* α-cristobalite SiO2(101) with 4.9 single silanols per nm², N atom (in Cl2H2HfN; bonded to 2 H and Hf; accepting an H bond from O) of the adsorbed product of the step O-HfCl3* + NH3 → O-HfCl2(NH2)* + HCl (earlier: HfCl4 binds at O-H and loses Cl as HCl), coverage 0.61 per nm²: r2SCAN+rVV10 (remark: the product may have lower forms) nitrogen–hydrogen bond length 1.01 Å, nitrogen–hafnium bond length 2.05 Å, length of the hydrogen bond accepted from oxygen, measured between H and the acceptor 1.82 Å, vertical position with respect to the top non-H surface atom prior to adsorption 1.4 Å
* Co(OH)⁻ + F dissociation channel of electron attachment to an isolated CoF(OH) molecule: r2SCAN-D4//ωB97X-D3(BJ) (remark: not checked against measurements) thermodynamic threshold energy at 0 K 4.22 eV
* amorphous In-Ga oxide (In:Ga = 1:5), O vacancy (charge +1; the missing O was bonded to 2 In and 2 Ga; nearest metals Ga at 2.1 Å, In at 2.2 Å, In at 2.2 Å, Ga at 2.6 Å and Ga at 3.1 Å): hybrid DFT (HSE06) (remark: not checked against measurements; a learned potential made the glass) energy measured from the midpoint of the two neighbouring charge states' energies (never thermodynamically stable if positive) 0.23 eV
* CHCC(ads) → CH(ads) + C2(ads) on CoSi₂(111) (Si termination, O precoverage 8.1 nm⁻²), lateral cell area: 1.12 nm²: r2SCAN+rVV10//rev-vdW-DF2 (remark: not checked against measurements; the surface itself rearranges; the layer rearranges into a lower form than its reference; an adsorbed state may be short-lived; the layer has a lower arrangement that the search missed; the search may have missed a lower arrangement of the layer; may include a further rebuilding of the surface) ΔE_rxn (species adsorbed separately) 1.66 eV
* the reaction SiHCl3* → SiCl3* + H* on Co(0001): harmonic transition-state theory on optB88-vdW//rev-vdW-DF2 (remark: the same calculation in rev-vdW-DF2 missed its lab check on barriers; the path may rise further; it probably has a faster way to split; only an estimate, as no saddle converged; further bonds break past the saddle) log10 of the rate constant of the forward reaction in s⁻¹ at 200 °C 6.7, log10 of the rate constant of the forward reaction in s⁻¹ at 300 °C 7.5, log10 of the rate constant of the forward reaction in s⁻¹ at 400 °C 8.1, log₁₀(k_−1/s⁻¹), reverse step, per site with θ = 1 for each reacting adsorbate, T = 300 °C -4.2, log10 γ at 300 °C, γ = reaction probability per gas-surface collision -4.0
* wurtzite CoO(0001) with 5.7 bridging OH per nm² (a model of cobalt's native oxide), butylphosphonic acid adsorbed, 1.40 nm² cell, gas at 10 Pa: transition-state theory on HSE06-D3(BJ)//r2SCAN+rVV10 (remark: not checked against measurements) log10 θeq of the intact molecule at 250 °C, neglecting reactions 0.0
* Ti₂AlN (space group P6₃/mmc, no. 194), neutral Al-site vacancy, μ_Al taken from the elemental phase: RPBE on rescaled r2SCAN geometries (remark: not checked against measurements) E_f 2.96 eV
* GeCl₂(OH) + Cl⁻ channel of DEA to gaseous GeCl₃(OH): ωB97M-V//ωB97X-D3(BJ) (remark: not checked against measurements) thermodynamic threshold energy at 0 K 0.28 eV
* bare, distorted (100) surface of cubic TaN, Cl atom (bonded to Si, and to Ta of the surface) of intact adsorbed SiMe3Cl, areal coverage of 0.65 per square nanometer: RPBE ΔSCF on r2SCAN+rVV10 geometries (remark: its lab check passed, but had no case like this; the thin slab distorts; the surface is metastable, as it has a lower form; the slab is probably too thin, so it may be 0.4 eV off; at best metastable, as a reacted form is lower; the hole is probably overscreened in this small cell) Fermi-referenced Cl 2p3/2 XPS binding energy calibrated to a single measured peak 201.20 eV
* amorphous Si₃N₄, surface groups: 4.3 NH₂/nm² + 4.3 NH/nm², reaction N-H* + Hf(NEtMe)4 → N-Hf(NEtMe)3* + HNEtMe (Hf(NEtMe)4 = tetrakis(ethylmethylamido)hafnium) at a full inhibitor layer of acetylacetone (enol) (bound by Hacac + NH2* → C5H7O2* + NH3; 3.4 per nm²), less one molecule per cell,, slab cell with a surface area of 1.16 nm²: r2SCAN+rVV10 (remark: not checked against measurements; crowded by its periodic images; from a constrained structure, not a true saddle; its edge-sharing tetrahedra may be unusually reactive; one patch of a glass that a learned potential made; the slab has a lower form) activation energy Ea referenced to the adsorbed state 2.61 eV
* gas-phase dissociation NbO(OMe) → Nb(OMe) + O: r2SCAN-D4//ωB97X-D3(BJ) (remark: not checked against measurements) bond dissociation energy at 0 K 7.53 eV
* CCHCC(C)O/Ir(211): RPBE//rev-vdW-DF2 (remark: the same calculation in rev-vdW-DF2 missed its lab check) formation energy relative to CH₄(g), H₂O(g) and H₂(g) 8.02 eV
* O interstitial in amorphous In₂O₃, charge 0, as a peroxide ion, with O bonded to In at 2.13 Å, In at 2.21 Å, and O bonded to In at 2.18 Å, In at 2.28 Å: DFT (r2SCAN) (remark: a learned potential made the glass) O–O bond distance 1.474 Å, highest local vibrational mode frequency of the defect (harmonic, frozen host) 864 cm^-1, average Bader charge of those O atoms -0.70 e
* interstitial H near the interface of amorphous SiO2 on amorphous InGaZnO4, 4.1 Å into the amorphous SiO2 from interface 2, bonded to 1 O at charge +1, bonded to 1 Si at charge -1: hybrid DFT (HSE06) (remark: one site in one model) spin-only total magnetic moment of the supercell, charge state +1 0.00 Bohr magnetons, nearest-neighbour distance of the H atom (H–O), q = +1 1.027 Å, partial charge of the hydrogen atom from intrinsic atomic orbitals, charge state +1 0.41 e
* Cl-saturated Si(001)-(2×1) surface, reaction GeCl2(g) + Cl* → GeCl3* (insertion in a surface bond) at a surface Si atom, lateral cell size 2.36 nm²: r2SCAN+rVV10 equilibrium length of the product's newly created Ge-Si bond 2.40 Å, equilibrium length of the product's newly created Ge-Cl bond 2.17 Å
* α-Ge, substitutional Ru impurity, neutral charge state, defect density 1×10²⁰ cm⁻³: r2SCAN + T-matrix and Boltzmann transport (remark: this method missed its lab check) lattice thermal conductivity at room temperature with a boundary scattering length of 20 nm 7.46 W/(m K), lattice thermal conductivity at room temperature with a boundary scattering length of 100 nm 15.5 W/(m K), lattice thermal conductivity at room temperature with a boundary scattering length of 1000 nm 28.5 W/(m K)
* RuAl (space group Pm3̄m, no. 221), Al_Ru at the (112) APB, fault vector 1/2[111̄], slid laterally off the ideal configuration: DFT (r2SCAN) Q_Bader(Al), site nearest the fault plane 1.66 e, nearest-neighbour distance of Al at the site closest to the fault plane 2.529 Å, QTAIM charge of Al at a site remote from the fault 0.73 e, shortest bond length of Al in the bulk-like region away from the fault 2.697 Å, relaxation volume far from the fault 3.0 Å³
* wurtzite-type Al₀.₆₇Sc₀.₃₃N containing Hf at 12.5% of cation sites and charge-balancing cation vacancies at 4.17% of cation sites, no applied stress, one SQS realization with cell contents Al₂₄Sc₁₆Hf₆N₄₈, uniformly poled (one domain): hybrid DFT (HSE06) (remark: not checked against measurements) elastic modulus C11 276 GPa, elastic modulus C12 158 GPa, elastic modulus C13 132 GPa, elastic modulus C33 166 GPa, elastic modulus C44 114 GPa
* reaction Rh(acac)(cod)* → Rh(cyclo[CH2CH2CHCHCH2CHCHCH])(acac)* + H* on Rh(111) precovered with 1.3 acac per nm², 1.57 nm² cell, acac: acetylacetonate, cod: 1,5-cyclooctadiene: harmonic transition-state theory on optB88-vdW//rev-vdW-DF2 (remark: the same calculation in rev-vdW-DF2 missed its lab check on clean surfaces' barriers; may be too fast, as any rise to the separated fragments isn't counted) log10 of the rate constant of the forward reaction in s⁻¹ at 200 °C 4.2, log10 of the rate constant of the forward reaction in s⁻¹ at 300 °C 5.7, log10 of the rate constant of the forward reaction in s⁻¹ at 400 °C 6.8
* freestanding (112̄0)-oriented α-Al₂O₃ (corundum structure, R3̄c) film 6 cation layers thick, indexed in a 4.8 × 4.8 × 13.0 Å basis, double-sided NH₃ adsorption, 1 per side per 36 Å² cell: LDA on r2SCAN+rVV10 geometries (remark: not checked against measurements) surface formation energy (mean of both faces, relative to the crystal and free NH3 at 0 K) 1.34 J/m^2, E − E(bulk R3̄c corundum + free NH₃) at 0 K 248.1 meV per cation, average adsorption energy E_ads per NH₃ molecule, referenced to the clean slab (negative if favourable) -2.356 eV
* gaseous BCl2(acac), acac: acetylacetonato: PBE0-D3(BJ) dipole moment of the molecule, μ 7.62 D, energy of the highest occupied molecular orbital -7.71 eV, calculated HOMO/LUMO gap, ΔEH-L 5.11 eV, zero-point vibrational energy (ZPVE) 318.3 kJ/mol, standard entropy S° at 298 K 426 J/(mol K), harmonic frequency of the strongest IR band 1610 cm^-1
* atomic selenium (one atom) on a pristine freestanding monolayer h-BN nanosheet, at the transition state for permeation: r2SCAN+rVV10 (remark: bonds of the sheet break open) sheet deformation energy 11.94 eV, net magnetic moment 0.00 Bohr magnetons
* non-crystalline sp² BN, one HF molecule, most stable site in a single supercell, center 2.72 Å from the nearest unperturbed host atom, shortest guest–host distance d(H–N) = 1.74 Å, static: r2SCAN+rVV10 (remark: the glass is a bond-switching model; for the intact gas, which may also react with the glass) q_Bader(molecule) -0.08 e, bond length of the molecule 0.974 Å, maximum host-atom displacement 0.08 Å, deformation energy of the glass 0.07 eV
* gas-phase dissociation AlMe2(SiCl3) → AlMe(SiCl3) + CH3: CCSD(T)//ωB97X-D3(BJ) (remark: not checked against measurements) bond dissociation energy at 0 K 3.49 eV
* hydroxylated monoclinic ZrO₂(1̄11) facet bearing 4.5 bridging OH groups per square nanometer, reaction O-H* + MoO2Cl2 → O-MoO2Cl* + HCl at a full inhibitor layer of (dimethylamino)trimethylsilane (bound by SiMe3(NMe2) + H* → SiC3H9* + C2H7N; 3.0 per nm²), less one molecule per cell,, slab cell with a surface area of 1.33 nm²: HSE06-D3(BJ)//r2SCAN+rVV10 (remark: not checked against measurements) reaction energy including product desorption, relative to the separated reactants -1.69 eV
* near-interface Ge DB (three O back bonds) in nitrided GeO₂ on Ge(001), 5.1 Å into the a-GeO₂ from interface 1: hybrid DFT (HSE06) (remark: one site in one model; the defect moves or rebonds away from this site; this method missed its lab check) thermodynamic charge-state transition energy (+1/0) from the top of the germanium valence band 0.38 eV, (+1/0) charge transition level below the CBM of Ge 0.29 eV, ε(+1/0) − E_VBM, a-GeO₂ 3.81 eV, (+1/0) charge transition level below the CBM of amorphous GeO₂ 1.38 eV
* gas-phase reaction Zn(NMe2)2 + H2O → Zn(NMe2)(OH) + HNMe2: transition-state theory on PBE0-D3(BJ) (remark: not checked against measurements; the saddle lies below the separated products; the reactants first form a complex; the barrier from the reactants' complex may be much higher) log10(k′/s⁻¹), with k′ the pseudo-first-order rate constant at 100 Pa co-reactant and 200 °C 6.0, log10(k′/s⁻¹), with k′ the pseudo-first-order rate constant at 100 Pa co-reactant and 300 °C 5.5, log10(k′/s⁻¹), with k′ the pseudo-first-order rate constant at 100 Pa co-reactant and 400 °C 5.1
* BaTiO₃ with the perovskite structure, (111) thin film, +2% in-plane biaxial strain, Cm symmetry: DFT (PBEsol) (remark: not checked against measurements) lowest optical phonon frequency ω(Γ) for the 20-atom cell with no LO-TO correction 89 cm^-1, highest long-wavelength optical phonon frequency (20-atom cell, no longitudinal-transverse splitting) 758 cm^-1
* rock-salt NbC (space group Fm-3m), r2SCAN structure: LAK + Boltzmann transport with a constant mean free path (remark: not checked against measurements) Δρ⊥/ρ0 (orbital, averaged over three axes, Bλ = 100 T·nm) 0.25 %, Δρ⊥/ρ0 (orbital, averaged over three axes, Bλ = 1000 T·nm) 11 %, orbital Δρ∥/ρ0 averaged over three axes at Bℓ = 100 T·nm 0.090 %, orbital Δρ∥/ρ0 averaged over three axes at Bℓ = 1000 T·nm 2.9 %
* ZnInGaO₄ (space group R3m, no. 160), Cr atom occupying an In lattice site, ordered model, q = 0, 3 unpaired e⁻, orientational average: PBEsol (partly with r2SCAN force constants) + T-matrix and Boltzmann transport (remark: the same calculation in r2SCAN missed its lab check; leaves out scattering by the defect's spin or reorientation; the real, disordered material conducts heat much less well) kL (300 K, defect conc. 1e17 cm⁻³) 23.2 W/(m K), lattice thermal conductivity κL (300 K, 1e18 defects/cm³) 23.2 W/(m K), lattice thermal conductivity (LTC) with 1 × 10^19 defects/cm^3 at room temperature 23.0 W/(m K), lattice thermal conductivity κL (300 K, 1e20 defects/cm³) 21.8 W/(m K), lattice thermal conductivity κL (300 K, 1e21 defects/cm³) 16.3 W/(m K)
* wurtzite GaN with Ca on 16.7% of the cation sites and Si on 16.7% of the cation sites, stress-free, one quasi-random Ga32Ca8Si8N48 cell, single domain: r2SCAN+rVV10 (remark: not checked against measurements) elastic modulus C11 282 GPa, elastic modulus C12 125 GPa, elastic modulus C13 100 GPa, elastic modulus C33 289 GPa, elastic modulus C44 76 GPa
* amorphous indium gallium zinc oxide with an atomic ratio of In:Ga:Zn = 4:1:1, In atom (bonded to 5 O; to 6 O without the defect; 2.39 Å from the defect) at an O vacancy (charge 0; the missing O was bonded to 3 In and 1 Zn; nearest metals In at 1.9 Å, In at 2.0 Å, In at 2.4 Å, Zn at 2.7 Å and Ga at 3.6 Å): DFT (r2SCAN) (remark: not checked against measurements; a learned potential made the glass; it may ionize in a larger cell; with the core hole its sign may differ) In 1s binding energy shift in the initial-state approximation, relative to the In mean in the pristine film 0.31 eV, initial-state contribution to the In 1s binding energy shift, referenced to the same atom with no defect present 0.27 eV